Simulation summary

With r²SCAN, we obtain for tetragonal ZnIrLaGeSb [P4/nmm] an energy of formation of -0.74 eV per atom.